## Ni2Co7 [Immm, #71], +2% biaxial (100) strain at constant perpendicular cell length
GGA-PBEsol results
mean distance to the nearest neighbour: 2.445 Å
shortest distance from Co to its first shell of neighbours: 2.445 Å
longest distance from Co to its first shell of neighbours: 2.524 Å

## Cs3FeO4 [I4/mmm, #139]
LDA results
net magnetic moment: 0.60 μB/atom

## Co5Pb [Cmmm, #65], FM ordering
r²SCAN results
remark: doubtful: it relaxed to a cell whose proportions differ from the given one's by over 8%
theoretical band gap: 0.00 eV

## CoCu5Ni2 [I4/mmm]
SevenNet-l3i5 (machine-learned potential) results
shear modulus (Hill average): 55.02 GPa
Young's modulus (Hill average): 148.3 GPa
elastic constant C11: 202.3 GPa
elastic constant C12: 144.1 GPa
elastic constant C13: 144.4 GPa
elastic constant C33: 189.2 GPa